DFT results

At the r2SCAN+rVV10 with HSE06 band edges level, the tetragonal NbAs (001)/monoclinic Sc2Si2O7 (010) contact (remark: this method failed a lab check: a barrier's change between two metals on one substrate) shows an electron barrier of 3.50 eV and a hole barrier of 2.88 eV.
According to r²SCAN, CaPt2Zr (space group P4/mmm, no. 123) has a field gradient Vzz (Pt) of -10.5 ×10²¹ V/m² and a field gradient's asymmetry (Pt) of 0.00.
At the r²SCAN level, iridium-193 Mössbauer spectra of Hf2Ir2Sn (space group P4/mbm, no. 127) shows a quadrupole splitting (Ir) of -2.40 mm/s, a field gradient Vzz (Ir) of -15.2 ×10²¹ V/m² and a field gradient's asymmetry (Ir) of 0.37.
According to r2SCAN with HSE06 band edges, Te on W's site in BaW2TeO9 (space group P21) (site 2a at 0.28 0.52 0.26) has a zero phonon line (hole capture at charge -2) of 2.81 eV, a classical barrier to nonradiative capture (hole capture at charge -2) of 0.38 eV and an emission peak if radiative (hole capture at charge -2) of 1.44 eV.